| compound | symmetry | theory | average distance d$_{avg}$ from As to the 4 nearest atoms [Å] |
|---|---|---|---|
| monoclinic AlAs$_{4}$GaIn$_{2}$ | Cm, no. 8 | GGA-PBEsol | 2.549 |
| InGa2Al2As5 | Cm | GGA-PBE | 2.525 |